First-principles data

compound, case, theory, remark, thermodynamic threshold energy at 0 K [eV]
gas-phase dissociative electron attachment e⁻ + BCl2(StBu) → BCl2⁻ + StBu, -, CCSD(T)//ωB97X-D3(BJ), not checked against measurements, 2.98
gas-phase dissociative ionization e⁻ + SiCl3(NMe2) → SiCl3 + NMe2⁺ (rearranged) + 2 e⁻, -, r2SCAN-D4//ωB97X-D3(BJ), not checked against measurements, 9.76
gas-phase dissociative electron attachment e⁻ + PtCl2(PMe3) → PtCl2⁻ + PMe3, -, B2GP-PLYP-D3(BJ)//ωB97X-D3(BJ), not checked against measurements, -0.18
the gas-phase dissociative electron attachment e⁻ + MgH(NiPr2) → Mg(NiPr2) + H⁻, -, B2GP-PLYP-D3(BJ)//ωB97X-D3(BJ), not checked against measurements, 2.43
gas-phase dissociative ionization e⁻ + NbF4(OtBu) → NbF3(OtBu) + F⁺ + 2 e⁻, -, r2SCAN-D4//ωB97X-D3(BJ), not checked against measurements, 23.12
gas-phase dissociative electron attachment e⁻ + La(NEtMe)2(OH) → La(NEtMe)(OH)⁻ + NEtMe, -, PBE0-D3(BJ)//ωB97X-D3(BJ), not checked against measurements, 2.69
the gas-phase dissociative electron attachment e⁻ + MnCp(CO)2(N2) → MnCp(CO)2⁻ + N2, -, r2SCAN-D4//ωB97X-D3(BJ), not checked against measurements; the double hybrid and the other functionals disagree, -0.34
the gas-phase dissociative ionization e⁻ + Se(NHMe)(NEtMe) → Se(NEtMe)⁺ + NHMe + 2 e⁻, -, PBE0-D3(BJ)//ωB97X-D3(BJ), not checked against measurements, 9.56
the gas-phase ion-pair formation e⁻ + FeCl2(CO)2 → FeCl(CO)2⁺ + Cl⁻ + e⁻, -, CCSD(T)//ωB97X-D3(BJ), not checked against measurements, 7.67
gas-phase dissociative electron attachment e⁻ + CrO2H(NMe2) → Cr(O)H(NMe2) + O⁻, -, PBE0-D3(BJ)//ωB97X-D3(BJ), not checked against measurements; the double hybrid and the other functionals disagree, 3.51
gas-phase dissociative ionization e⁻ + CrO2(NEtMe)2 → CrO(NEtMe)2 + O⁺ + 2 e⁻, -, r2SCAN-D4//ωB97X-D3(BJ), not checked against measurements; the double hybrid and the other functionals disagree, 19.40
gas-phase dissociative ionization e⁻ + Co(NMe2) → Co + NMe2⁺ (rearranged) + 2 e⁻, -, PBE0-D3(BJ)//ωB97X-D3(BJ), not checked against measurements; a ground state's spin is unsure; an electronic state is unsure, 8.07
gas-phase dissociative electron attachment e⁻ + Cu(nacnac)(OH2) → Cu(OH2) + nacnac⁻, "nacnac: N,N'-dimethyl-2,4-pentanediiminato", ωB97M-V//ωB97X-D3(BJ), not checked against measurements, 1.93
gas-phase DEA reaction WOCl4(OH2) + e⁻ → WCl4(OH2)⁻ + O, -, CCSD(T)//ωB97X-D3(BJ), not checked against measurements; a large triples correction, 3.87
gas-phase dissociative ionization e⁻ + NbF5(NHMe2) → NbF4(NHMe2) + F⁺ + 2 e⁻, -, B2GP-PLYP-D3(BJ)//ωB97X-D3(BJ), not checked against measurements, 22.83
gas-phase dissociative ionization e⁻ + TaO(OH)(OtBu)2 → TaO(OtBu)2⁺ + OH + 2 e⁻, -, ωB97M-V//ωB97X-D3(BJ), not checked against measurements, 12.45